amorphous InGaZnO4 of low density (4.75 g/cm³), O atom (bonded to 4 In; 3.76 Å from the defect) at an O vacancy (charge +2; the missing O was bonded to 1 In, 1 Ga and 1 Zn; nearest metals In at 2.3 Å, Zn at 2.4 Å, Ga at 2.7 Å, Zn at 2.9 Å and Zn at 3.5 Å)
functional: LAK on r2SCAN geometries
remark: such values missed their lab check; a learned potential made the glass; includes a lasting rearrangement of the glass; the sign means little, as η is near 1
¹⁷O quadrupolar coupling constant C_Q: -2.31 MHz